Calculated properties

| Formula | Case | Method | Bader charge of the reacting Si atom at the transition state [e] | Bader charge of the reacting Mo atom at the transition state [e] |
|---|---|---|---|---|
| Cl-covered α-cristobalite SiO2(101) (Cl coverage 4.9 nm⁻²) | reaction MoOCl4 → MoOCl4* (with its Mo=O added across a bond of the surface's Si, which opens), 1.63 nm² supercell | r2SCAN+rVV10 | 3.29 | 2.47 |